formula; system; theory; remark; result
bare C54-TiSi2(001) versus amorphous SiO2 with 4.1 OH per nm²; initial uptake of (1,3-cyclohexadiene)(p-cymene)ruthenium with no inhibitor, precursor at 10 Pa; transition-state theory on rev-vdW-DF2//r2SCAN+rVV10 (no better than guessing on published processes); "this method missed its lab check on sticking probabilities; first steps on ideal surfaces, not a film's selectivity; one patch of a glass that a learned potential made; the limits are for a further step that takes 1 s or no time; the slab has a lower form; this approach missed its lab check on selectivity; uptake on SiO2 may be too low; uptake on TiSi2(001) may be too high"; "lower limit of log10 of the uptake rate on TiSi2(001) over that on SiO2 at 150 °C 3.1; lower limit of log10 of the uptake rate on TiSi2(001) over that on SiO2 at 250 °C 3.9; lower limit of log10 of the uptake rate on TiSi2(001) over that on SiO2 at 350 °C 4.4; log10 of the TiSi2(001)/SiO2 uptake rate ratio, upper limit, at 150 °C 9.8; log10 of the TiSi2(001)/SiO2 uptake rate ratio, upper limit, at 250 °C 11.8; log10 of the TiSi2(001)/SiO2 uptake rate ratio, upper limit, at 350 °C 12.4"
gaseous TiCl2(NH2)2; name: diamidodichlorotitanium; B2GP-PLYP-D3(BJ)//ωB97X-D3(BJ); not checked against measurements; "ionization energy without geometry relaxation 9.85 eV; vertical EA 0.69 eV; adiabatic EA 1.43 eV; anion vertical electron detachment energy (VEDE) 1.84 eV"
Al on In's site near the interface of amorphous Al2O3 on bixbyite In2O3(001); 6.6 Å into the bixbyite In2O3 from interface 1; HSE; "one site in one model; shallow levels aren't counted"; "energetically favoured defect charge with the Fermi level at the VB edge of bixbyite-type In2O3 2 e; q_stable (EF = E_CBM of bixbyite In2O3) 0.00 e"
CHC adsorbed on Mo(110) with an O precoverage of 10.7 nm⁻²; 1.12 nm² of surface per periodic cell; rev-vdW-DF2; the layer has a lower arrangement that the search missed; "net atoms-in-molecules (AIM) charge of the adsorbate -0.98 e; adsorption-induced work function change 0.03 eV; upper end of the adsorbate's harmonic vibrational spectrum 3107 cm-1"